Calculated properties

compound; symmetry; case; functional; remark; result
InNO2Zn2; Cmc2_1; -; DFT-PBEsol; -; E_form -0.95 eV per atom
ZrRuNiAl; F-43m; -; DFT-PBEsol; without LO-TO splitting; ω_max(Γ) 286 1/cm
NbPtS8Sn2; P2/m; -; DFT (LDA); -; N(E) within ~0.4 eV of E_F 0.326 states/eV per atom
SrPb3S4; R-3m; -; DFT-r2SCAN; without LO-TO splitting; ω_max(Γ) 250 1/cm
Rb2AgAuS2; P-6m2; -; DFT-r2SCAN; -; average volume per atom 26.9 Å³/atom
CuInMgTi; P4mm; -; DFT-PBEsol; -; E_form -0.12 eV per atom
Ca2CdSe6Zn3; P3m1; -; DFT-PBEsol; without LO-TO splitting; ω_max(Γ) 281 1/cm
Ag2KRbTe2; C2/m; -; DFT-HSE06; -; "unit cell dimension a 8.339 Å; cell parameter along the b axis 4.818 Å; cell length c 10.11 Å; theoretical density 4.868 g/cc; mean nearest-neighbour (NN) spacing 3.103 Å; mean K–neighbor distance (12 nearest neighbors) 3.691 Å"
Cd4Mg2S3Se3; P2/m; -; SevenNet-0 (machine-learned potential); -; incompressibility 65 GPa
BiGaO3; Pcca; +1.2% uniaxial strain along [001]; r2SCAN+D4; -; average volume per atom 13.8 Å³/atom
GaN2Sc; R3m; -; DFT-HSE06; -; calculated E_gap 3.32 eV
C2HfV2; R-3m; -; r2SCAN-L; -; average volume per atom 11.6 Å³/atom
AgPtW; P4/nmm; (001) plane strained biaxially by -2.4%; DFT-r2SCAN; -; "unit cell dimension a 2.721 Å; cell length c 12.68 Å; theoretical density 17.21 g/cc; mean nearest-neighbour (NN) spacing 2.715 Å; distance from platinum to the closest atom in its first coordination shell 2.712 Å; maximum first-shell bond length around platinum 2.939 Å"
AgIn2Zr; P4/mmm; -; RPA@r2SCAN; -; E_form -0.30 eV per atom
lithium zinc arsenide; P6_3/mmc; -; DFT-PBEsol; -; "hole effective mass (harmonic mean over directions) 0.157 m_e; Voigt–Reuss–Hill shear modulus 22.77 GPa; Hill Young's modulus E_H 58.46 GPa; stiffness matrix element C11 142.2 GPa; stiffness matrix element C12 76.08 GPa"
GaMn6Si3Sn2; Cmmm; P = 8 GPa; DFT-PBEsol; -; "N(E) within ~0.4 eV of E_F 0.989 states/eV per atom; spin polarization near the Fermi level -34.05 %; largest on-site spin moment 1.378 Bohr magnetons"